- SiC (P-6m2), uniaxial ε_[0001] = -3%, ε$_{⊥}$ = 0: evGW0@r²SCAN calculated energy gap 2.5 eV; vs observed: unstrained SiC (4H, P63mc): band gap 3.2 eV (300 K)
- AuAgBa$_{2}$Sb$_{2}$ (Pc): HISS calculated energy gap 0.5 eV
- Mo$_{6}$NbTi (P4/mmm): HSE calculated energy gap 0.0 eV
- MnAg2AuS4 (I-42m): GGA-PBEsol calculated energy gap 0.0 eV
- ω-Ti: r²SCAN+SOC calculated energy gap 0.0 eV; vs observed: Ti (hexagonal): band gap 0 eV (a metal, no gap)
- AlCuPd$_{2}$ (I4/mmm): HSE calculated energy gap 0.0 eV
- ordered In$_{0.25}$Al$_{0.75}$P$_{0.5}$As$_{0.5}$ (Amm2), +3.6% axial strain in the [100] direction: PBE0 calculated energy gap 2.8 eV
- GaSc$_{5}$N$_{6}$ (Pmmm): vdW-DF3-opt1 calculated energy gap 0.3 eV